Simulation summary

[ωB97X-D3(BJ)] the gas-phase insertion SnCl2 + SiF2 → Sn(SiClF2)Cl: tin–chlorine distance across the broken bond in the product = 3.71 Å, residual Sn···Cl Mayer bond order in the product after cleavage of that bond = 0.06, new Sn–Si bond length in the product = 2.62 Å, Mayer bond order of the new Sn-Si bond in the product = 0.93, new Si–Cl bond length in the product = 2.05 Å, Mayer bond order of the new Si-Cl bond in the product = 1.16
[ωB97X-D3(BJ)] TS of the protolysis SnClI(g) + HI(g) → SnI₂(g) + HCl(g), singlet reaction channel: Sn-Cl distance (breaking bond) = 2.54 Å, Sn–Cl Mayer BO (bond being broken) = 0.65, H-I distance (breaking bond) = 1.77 Å, H–I Mayer BO (bond being broken) = 0.63, forming Sn–I bond length = 2.97 Å, Mayer bond order of the developing tin–iodine bond = 0.56